CrPdAl2 in P4/mmm | DFT (r2SCAN) | permittivity at 633 nm (ε1) 4.5 | permittivity at 633 nm (ε2) 18
hexagonal Sc6MnP2 in P-62m, No. 189 | DFT (r2SCAN) | permittivity at 633 nm (ε1) 0.19 | permittivity at 633 nm (ε2) 14
cubic La6Mg23As in Fm-3m, No. 225 | DFT (r2SCAN) | permittivity at 633 nm (ε1) -14 | permittivity at 633 nm (ε2) 20
tetragonal CaMg2Au4 in I4/mmm, No. 139 | DFT (r2SCAN) | permittivity at 633 nm (ε1) -4.5 | permittivity at 633 nm (ε2) 21
Yb2CuGe6 in Amm2 | DFT (r2SCAN) | permittivity at 633 nm (ε1) -8.6 | permittivity at 633 nm (ε2) 21
AgAu2AlTe4 in I-42m | r²SCAN+rVV10 | permittivity at 633 nm (ε1) 0.98 | permittivity at 633 nm (ε2) 1.2
orthorhombic CaCuZn3 in Cmcm, No. 63 | DFT (r2SCAN) | permittivity at 633 nm (ε1) -10 | permittivity at 633 nm (ε2) 17
hexagonal Tc2C in P63/mmc, No. 194 | DFT (r2SCAN) | permittivity at 633 nm (ε1) 30 | permittivity at 633 nm (ε2) 21
CrFeRu2 in P4/mmm | DFT (r2SCAN) | permittivity at 633 nm (ε1) -2.1 | permittivity at 633 nm (ε2) 36
tetragonal Y2ScPt9 in P4/mmm, No. 123 | DFT (r2SCAN) | permittivity at 633 nm (ε1) 21 | permittivity at 633 nm (ε2) 23
orthorhombic LaYPtCu in Amm2, No. 38 | DFT (r2SCAN) | permittivity at 633 nm (ε1) -2.9 | permittivity at 633 nm (ε2) 10
cubic MgRhPtGa in F-43m, No. 216 | DFT (r2SCAN) | permittivity at 633 nm (ε1) -2.3 | permittivity at 633 nm (ε2) 16